DFT results

| Crystal | Symmetry | Method | Calculated electronic band gap [eV] |
|---|---|---|---|
| H1 I1 S1 Ti1 | R3m | r²SCAN | 0.99 |